crystal	case	method	remark	quadrupole coupling C_Q of ⁷¹Ga [MHz]	field-gradient asymmetry η
reduced-density amorphous InGaZnO₄ (ρ = 4.75 g cm⁻³)	Ga atom (neighbours O at 1.80, 1.83 and 1.89 Å; H at 1.57 Å; nearest metal Zn at 2.72 Å; 1.57 Å from the defect) at an O vacancy holding two H (charge 0; as two H on metals; the missing O was bonded to 2 In and 1 Ga; nearest metals Ga at 1.9 Å, In at 2.3 Å, In at 2.3 Å, In at 3.5 Å and Zn at 4.0 Å)	LAK on r2SCAN geometries	such values missed their lab check; a learned potential made the glass	22.8	0.42